DFT results

At the r2SCAN level, AgMg₂AlSe₄ (I4̄2m, #121) shows a shear modulus of 18 GPa and a Young's modulus of 48 GPa.